{"formula": "the reaction CH3OH* → CH3O* + H* on Al/Ni-terminated NiAl(110)", "xc": "optB88-vdW//rev-vdW-DF2", "remark": "the same calculation in rev-vdW-DF2 missed its lab check", "forward activation barrier from the adsorbed reactant [eV]": 0.53, "transition-state energy relative to the gas-phase reactant [eV]": -0.22}